1. tetragonal strontium hafnate: RS-DDH calculated VBM–CBM gap 6.19 eV; vs expt.: SrHfO3 (cubic perovskite, Pm-3m): band gap = 6.1 eV
2. ScPtAgZn, (110) film, about 9 Å thick, with Cd for the outermost Ag: HSE calculated VBM–CBM gap 0.00 eV
3. PbZnTe₂ (R3m), sheet, 3 layers: rVV10 calculated VBM–CBM gap 0.62 eV
4. LiAuS₂(100) surface (C2/m), 16.8 Å film: AM05 (remark: doubtful: the gap is so narrow that the bands may be crossed or inverted) calculated VBM–CBM gap 0.08 eV
5. Ir₂Pt(001) surface (Cmcm), 9.6 Å film: r2SCAN+rVV10 calculated VBM–CBM gap 0.00 eV
6. PbSnSTe (P2₁/m): HSE calculated VBM–CBM gap 0.83 eV
7. In₂GaSb₃(001) surface (C2/m), 16.8 Å film: r²SCAN calculated VBM–CBM gap 0.00 eV
8. BaRh₂Zn(112̄0) surface (R3̄m), 6.6 Å film: HSE calculated VBM–CBM gap 0.00 eV